compound & space group & system & theory & computed energy gap [eV] \\
\hline
Ca3ScNSb2 & Immm, no. 71 & - & HSE & 0.46 \\
Ti2VSi2Ge & Cmmm, no. 65 & - & vdW-DF-cx & 0.00 \\
Sr3CaGe2S8 & C2, no. 5 & - & r²SCAN0 & 4.23 \\
VNiGa(11-20) surface & P-6m2, no. 187 & thickness t = 4.1 Å & HSE & 0.00 \\
VMnFeCo(110) surface & F-43m, no. 216 & thickness t = 6.0 Å & PBEsol+DMFT & 0.00 \\
TiAlCu6 & Pmm2, no. 25 & - & SOGGA & 0.00 \\
Fe2Ir(110) surface & C2/m, no. 12 & thickness t = 5.3 Å & HISS & 0.00 \\
Ni3Cu2Al & P-3m1 & (0001) surface, 12.3 Å film & GGA-PBEsol & 0.00 \\
Ba3SrSi8 & P-3m1 & - & HSE & 0.00 \\
Fr2NiF4 & I4/mmm & - & HLE17 & 1.49 \\
Ta8VMo & Cm, no. 8 & - & GGA-PBEsol & 0.00 \\
V5Ru2(100) surface & C2/m, no. 12 & thickness t = 9.3 Å & optB88-vdW & 0.00 \\
RhCu5 & P4/mmm & (110) surface, 7.3 Å film & GGA-PBEsol & 0.00 \\
YPSe4 & P-1, no. 2 & - & r²SCAN+D3(BJ)-ATM & 1.51 \\
NbPd2(010) surface & Immm, no. 71 & thickness t = 5.9 Å & HSE & 0.00 \\
BiSeCl & Pnma & - & LDA (VWN) & 1.50 \\